We ran DFT-PBEsol on Mg6S5Se (R3) and found that its ΔE_f is -1.4 eV atom⁻¹.

We ran DFT (LDA) on a (100)-oriented Cs2AgAuCl6 surface (No. 139) (7.2 Å thick film) and found that its electron affinity (EA) is 5.1 eV.